First-principles data

[DD-PBE0 on HSE06 geometries] MgO, defect pair of a Ti-for-Mg substitution and a N-for-O substitution (TiMg–NO), charge +2, spin 1/2, about C2v symmetry, nucleus: Mg with 5 O at 2.03 to 2.17 Å and 1 N at 2.18 Å, 2.18 Å from the atom with the most spin, mean of 4 alike: e²qQ/h for ²⁵Mg = 1.91 MHz, N↑ − N↓ in the atom's Voronoi cell = 0.013 electrons